According to DFT-r2SCAN, MnPt7 in No. 139 has a DOS near EF (about ±0.4 eV) of 0.995 states/eV per atom and a maximum site-projected spin moment of 4.280 μ_B. According to AM05, a Zr-on-Pt substitution in Al3Pt2 in No. 164 (1-in-18 replacement) (remark: doubtful: it includes the strain energy of another functional's geometry) has an energy of substitution of 4.44 eV. At the DFT-PBEsol level, the (101) IrNiSn4 surface in No. 123 (10.9 Å thick) shows an E_vac − EF of 4.31 eV. At the DFT-PBEsol level, a Ti-on-vanadium substitution in N3Sr2V in No. 15 (1-in-4 replacement) shows an energy of substitution of 1.19 eV. At the SevenNet-0 (machine-learned potential) level, a neutral missing Mg atom (next to 6 Mg, 2 Y and 4 Zn) in Mg7YZn5 in No. 8 (26-atom host supercell, chemical potentials taken from the elemental phases) shows an E_form of 0.33 eV. According to DFT-PBEsol, a neutral Se-on-Te antisite (site 2 of 3) in Cd6S2SeTe3 in P3m1 (36-atom cell, from the pure elements) has an E_form of -0.48 eV. According to DFT (LDA), a nanosheet of HfS2Te2Zr in No. 12 (3-layer stack) has a DOS near EF (about ±0.2 eV) of 0.148 states/eV per atom. According to AK13, a Ta-on-Ga substitution in wurtzite GaP in No. 186 (1-in-18 replacement) has a total spin magnetic moment of the cell of 1.999 μ_B and a maximum site-projected spin moment of 1.320 μ_B. According to DFT-PBEsol, an Ag-on-Cu substitution in CuF6NaRb2 in No. 225 (1-in-4 replacement) has a total spin magnetic moment of the cell of 4 μ_B and a maximum site-projected spin moment of 1.084 μ_B. According to DFT-r2SCAN, a neutral interstitial B atom in Al3AuCuNiZr3 in No. 143 (27-atom host supercell, chemical potentials taken from the elemental phases) has an E_form of 0.63 eV. At the DFT-HSE06 level, the (10-10) Hf6Sn2Zn surface in No. 189 (19.8 Å thick) shows an E_vac − EF of 4.01 eV. According to DFT-r2SCAN, a neutral missing Ga atom (8-fold site) in Ga4PdSc5 in No. 123 (40 atoms per supercell) has a DOS near EF (about ±0.4 eV) of 0.527 states/eV per atom. According to DFT-PBEsol, the (110) surface of Mo4Cr in I4/m (14.6 Å film) has a specific surface energy of 3.42 J/m^2. At the DFT-r2SCAN level, the (11-20) Ni2Ru5 surface in No. 166 (4.0 Å thick) shows an E_vac − EF of 4.35 eV. According to DFT-r2SCAN, the (001) surface of LaZr8 in I4/mmm (9.0 Å film) has an E_vac − EF of 3.57 eV. At the DFT-r2SCAN level, Al5As5GaSb in No. 25 shows an electron effective mass of 0.30 m_0.